DFT results

| formula | symmetry | case | functional | remark | result |
|---|---|---|---|---|---|
| KInSn2O6 | I-42m | at 4 GPa | LAK | - | mean atomic volume 12.5 Å^3/atom |
| tetragonal potassium niobium oxide | - | - | GW (G₀W₀@LDA) | - | calculated lowest direct band-gap energy E_dir 3.802 eV |
| Mg1 Se2 Zn1 | R-3m | [0001] axis strained uniaxially by -2% | DFT (PBE) | - | strain averaged over the two transverse directions 0.488 % |
| SnS2 (tin(IV) sulfide) | I-42d | - | DFT-LDA | - | mean atomic volume 25.0 Å^3/atom |
| Li3 Se2 Ta1 Te2 | Cc | - | r2SCAN meta-GGA | doubtful: it includes the strain energy of another functional's geometry | formation energy -0.99 eV per atom |
| Nb1 Ru2 Ti1 | Fm-3m | - | SevenNet-0 (machine-learned potential) | - | mean atomic volume 15.4 Å^3/atom |
| zincblende magnesium selenide | F-43m | - | DFT (PBEsol) | - | GH 15.07 GPa; modulus of elasticity (Hill average) 40.93 GPa; elastic stiffness c11 59.12 GPa; elastic stiffness c12 42.46 GPa; elastic stiffness c44 22.40 GPa |
| N3 Ta1 Ti1 W1 | P-62c | - | DFT (PBE) | doubtful: it includes the strain energy of another functional's geometry | total-energy difference E − E(ordered P-6) -11.19 meV per atom |